At the DFT-PBE level, LiAgF2 (space group R-3m, #166) shows an E_form of -1.95 eV/atom.